DFT results

Compound, Symmetry, System, Functional, Remark, Result
Pt2Cu5Ge, Pbam, "neutral antisite Cu on the Ge sublattice (CuGe), 32-atom cell, from the pure elements", HSE, doubtful: it includes the strain energy of another functional's geometry, formation energy E_f -0.04 eV
LaNiO3, Imma, "neutral O vacancy (VO) (5-fold site), 40-atom cell", PBEsol+DMFT, doubtful: the result may owe much to the strain of another method's geometry, maximum long-time d-shell magnetic moment in the paramagnetic phase 1.477 Bohr magnetons; largest instantaneous d-shell magnetic moment 1.683 Bohr magnetons
Ti2ZnSn, P4/mmm, "Al atom occupying a Sn lattice site (AlSn), 1 in 8", r²SCAN, -, substitutional energy -0.11 eV
ScInMn2O6, R3, -, r²SCAN, -, max. atomic spin moment m_s 4.046 Bohr magnetons
BePbSb2, I-42d, -, r2SCAN+D3(BJ), doubtful: it includes the strain energy of another functional's geometry, E_f 0.09 eV atom⁻¹
ZrTiNi4, Cmmm, -, r²SCAN, -, theoretical E_g 0.00 eV
Ta2Nb4MoC7, R-3m, "Sn atom occupying a Ta lattice site (SnTa), 16.7% Sn", r²SCAN, -, cell length a 3.167 angstrom; c lattice constant 54.10 angstrom; average bond length at the dopant site (6 nearest neighbors) 2.267 angstrom; relative change in mean atomic volume 0.983 %
Ti5CN4(0 0 1) surface, I4/mmm, 10.6 Å film, r²SCAN, -, theoretical E_g 0.00 eV